1. HfBi2SrSO5 (space group P1, triclinic): DFT-r2SCAN density 7.428 g cm⁻³, average nearest-neighbor distance 2.174 angstrom, cell parameter a 5.863 angstrom, lattice constant b 5.928 angstrom, length of lattice vector c 6.514 angstrom, average distance from O to the nearest atom 2.083 angstrom